[rev-vdW-DF2//r2SCAN+rVV10] non-crystalline SiO₂ with 4.1 surface OH groups per square nanometer, H2 adsorbed on a full inhibitor layer of dichlorodimethylsilane (bound by SiMe2Cl2 + H* → SiC2H6Cl* + HCl; 2.8 per nm²), 1.45 nm² surface unit cell (remark: r2SCAN+rVV10 missed its lab check on layers' densities and losses; one patch of a glass that a learned potential made; the slab has a lower form): E_ads of the molecule (negative = bound) = -0.08 eV
[r2SCAN+rVV10] TiN (100), bare, tricarbonyl(cycloheptatriene)molybdenum adsorbed on a full inhibitor layer of acetylacetone (enol) (bound by Hacac → C5H7O2* + ½ H2; 3.4 per nm²), less one molecule per cell,, 1.78 nm² surface unit cell (remark: not checked against measurements): E_ads of the molecule (negative = bound) = -0.83 eV
[r2SCAN+rVV10] hydroxylated monoclinic HfO₂(1̄11) surface with 2.3 terminal and 2.3 bridging OH groups per nm², tetrakis(dimethylamido)hafnium adsorbed on a full inhibitor layer of (dimethylamino)trimethylsilane (bound by SiMe3(NMe2) + H* → SiC3H9* + C2H7N; 3.1 per nm²), less one molecule per cell,, 1.31 nm² surface unit cell (remark: not checked against measurements; the reference layer relaxed to a lower form): E_ads of the molecule (negative = bound) = -0.73 eV
[r2SCAN+rVV10] clean (110) facet of W, tricarbonyl(cycloheptatriene)molybdenum adsorbed on a full inhibitor layer of pyridine (bound by pyridine → C5H4N* + ½ H2; 4.7 per nm²), 1.48 nm² surface unit cell (remark: not checked against measurements): E_ads of the molecule (negative = bound) = -0.62 eV